Computed values

Formula; Space group; System; Theory; Remark; Result
Au1 Co3 Hf4; Pm; -; HISS; doubtful: it relaxed to a cell whose proportions differ from the given one's by over 8%; DOS near EF (about ±0.2 eV) 0.489 states/eV per atom
Ru7Rh2Ni; P3m1; -; optB86b-vdW; -; DOS near EF (about ±0.2 eV) 1.003 states/eV per atom
Fe1 Ru3; I4/mmm; -; r2SCAN; not the ground state; "DOS near EF (about ±0.2 eV) 1.140 states/eV per atom; mean Fermi velocity ⟨vF⟩ 3.754 10⁵ m/s; near-EF spin polarization 19.20 %; Hill shear modulus 124.3 GPa; polycrystalline Young's modulus (Hill) 322.7 GPa; elastic stiffness c11 369.4 GPa"
Al1 F3 Nb1; Pm-3m; with the lattice vectors of NbGaF3; PBEsol; -; DOS near EF (about ±0.2 eV) 1.175 states/eV per atom
rutile tungsten dioxide; -; under 4.5 GPa pressure; SCAN; -; DOS near EF (about ±0.2 eV) 0.272 states/eV per atom
gray arsenic; R-3m; ε_[11-20] = +3%, uniaxial; MS-B86bl; doubtful: the k-mesh, or the interpolation on it, may be too coarse; DOS near EF (about ±0.2 eV) 0.089 states/eV per atom
Y2Au3Si; Pmm2; +1.5% biaxial strain in the (100) plane; TPSS; -; DOS near EF (about ±0.2 eV) 0.473 states/eV per atom
Ru1 Sc6 Se2; P-62m; under 6 GPa pressure; r2SCAN; -; DOS near EF (about ±0.2 eV) 0.868 states/eV per atom
C1 Ca2 Fe2 Pb2; C2/m; -3% (001) biaxial strain; PBEsol; -; "DOS near EF (about ±0.2 eV) 0.589 states/eV per atom; E_strain 10.83 meV atom⁻¹; mean in-plane normal stress in the tension-positive convention -2.824 GPa"
As2 In5 N3; R3m; -; v2-sregTM; -; DOS near EF (about ±0.2 eV) 0.151 states/eV per atom
Ba1 Ce1 Co2 O6; P4/mmm; -; PBEsol; -; "DOS near EF (about ±0.2 eV) 0.849 states/eV per atom; near-EF spin polarization -69.49 %"
Ge2 Hf3 Ni3 Si1; P-62m; +3.6% (10-10) biaxial strain; HSE06; -; DOS near EF (about ±0.2 eV) 0.236 states/eV per atom